DFT results

| compound | theory | remark | result |
|---|---|---|---|
| P41212 Ti5Si4(101) on P6/mmm TaB2(10-12) | r2SCAN+rVV10 | - | ideal work of separation (W_sep) 3.98 J m⁻²; shortest distance across the interface 2.04 Å; CPD 0.45 eV |
| Pbam Ti9Se2(100) on R-3m RbLuS2(0001) | r2SCAN+rVV10 with HSE06 band edges | this method failed a lab check: a barrier's change between two metals on one substrate | electron injection barrier 2.97 eV; hole injection barrier 0.26 eV |